Computed values

oxygen vacancy near the SiO2/Si(110) interface, 2.6 Å into the amorphous SiO2 from interface 1, total charge 0, reaction: Si-Si + a free H atom → Si• + H-Si, or a bridge of H by r2SCAN (remark: one path at one site in one model; not checked against measurements) => reaction energy (final less initial state) -1.15 eV
regular O atom near the interface of SiO2 on Si0.75Ge0.25(001) strained to Si, 0.2 Å into the Si0.75Ge0.25 from interface 2, total charge +1, reaction: H in a bond of the channel → H on the interface's O by HSE06 (remark: one path at one site in one model; not checked against measurements) => reaction energy (final less initial state) -0.06 eV
V_O near the Al2SiO5/GaN(0001) interface, 1.1 Å into the amorphous Al2SiO5 from interface 2, the N face, (000-1), of GaN against Al2SiO5, total charge 0, reaction: among the atoms of the O vacancy + H2, a step that breaks Al-Si and H-H and forms Al-H, Al-H, Al-H, O-Si and Si-H by HSE06 (remark: one path at one site in one model; not checked against measurements) => reaction energy (final less initial state) -0.21 eV
Ge_2O≡Ge dangling bond near the Ge(001)/GeO2 interface, 0.9 Å into the Ge from interface 1, total charge 0, reaction: among the atoms of Ge-H + HCl, a step that breaks Ge-H and O-H and forms Ge-Cl and H-H by r2SCAN+rVV10 (remark: one path at one site in one model; the products have a lower arrangement; not checked against measurements) => reaction energy (final less initial state) 0.99 eV
a Si dangling bond (backed by three O) near the interface of SiO2 on Si0.5Ge0.5(001) strained to Si, 3.6 Å into the amorphous SiO2 from interface 2, total charge 0, reaction: Si-H + NH3 → Si-NH2 + H2 by r2SCAN (remark: one path at one site in one model; the reactants have a lower arrangement; the products have a lower arrangement; not checked against measurements) => reaction energy (final less initial state) -0.29 eV
a Si dangling bond (backed by three Si) near the interface of HfO2 on Si(001), 0.7 Å into the Si from interface 2, the lower (001) face of Si against HfO2, total charge 0, reaction: Si• + H2S → Si-SH + H by HSE06 (remark: one path at one site in one model; the released atom ends up bonded, not free; the reactants have a lower arrangement; not checked against measurements) => reaction energy (final less initial state) -0.70 eV
threefold-coordinated Ga atom with one dangling bond and three N neighbours, near the interface between SiO2 and the polar faces of Al0.25Ga0.75N, 0.6 Å into the Al0.25Ga0.75N from interface 1, the metal face, (0001), of Al0.25Ga0.75N against SiO2, total charge 0, reaction: among the atoms of Ga• + NH3, a step that breaks N-H and forms Ga-H by HSE06 (remark: one path at one site in one model; not checked against measurements) => reaction energy (final less initial state) 1.44 eV
an As dangling bond (backed by one Al, one Ga and one In) near the interface of Al2O3 on As-terminated In0.5Ga0.5As(001), 1.1 Å into the In0.5Ga0.5As from interface 1, the upper As-terminated (001) face of In0.5Ga0.5As against Al2O3, total charge 0, reaction: among the atoms of As-H + HF, a step that breaks As-H, Al-O and F-H and forms As-As, O-Al, O-Al, Al-O, Al-O and H-H by HSE06 (remark: one path at one site in one model; an end point may not be fully relaxed; may include a change elsewhere in the stack; not checked against measurements) => reaction energy (final less initial state) -1.41 eV